Calculated properties

crystal	case	method	remark	result
amorphous WO3 slab with a surface OH density of 4.1 per nm², modeling the native oxide on tungsten	reaction Hf(MeCp)2Me(OMe) → Hf(MeCp)2(OMe)* + Me* (Hf(MeCp)2Me(OMe) = methoxo(methyl)bis(methylcyclopentadienyl)hafnium), 1.46 nm² cell	r2SCAN+rVV10	one patch of a glass that a learned potential made	dTS(Hf–O) of the bond formed in the reaction 2.29 Å; dTS(C–W) of the bond formed in the reaction 2.83 Å; Hf–C separation at the saddle point for the bond that breaks 2.43 Å; lower bound on the imaginary frequency of the transition state 71 1/cm
amorphous SiO2 functionalized with 4.1 Si-CH3 groups per square nanometer	reaction HfCl4 → HfCl3* + Cl* (opening one of the surface's Si-O bonds), 1.45 nm² cell	r2SCAN+rVV10	an unconfirmed saddle; one patch of a glass that a learned potential made; the slab may have a lower form	dTS(Hf–O) of the bond formed in the reaction 2.09 Å; dTS(Cl–Si) of the bond formed in the reaction 2.31 Å; Hf–Cl separation at the saddle point for the bond that breaks 2.56 Å; O–Si separation at the saddle point for the bond that breaks 2.18 Å; lower bound on the imaginary frequency of the transition state 116 1/cm
clean Ru(0001)	reaction Hf(OtBu)4 → Hf(OtBu)3* + OtBu* (Hf(OtBu)4 = tetrakis(tert-butoxo)hafnium), 1.57 nm² cell	r2SCAN+rVV10	crowded by its periodic images; the saddle may be that of another motion	Hf–O separation at the saddle point for the bond that breaks 3.35 Å; lower bound on the imaginary frequency of the transition state 76 1/cm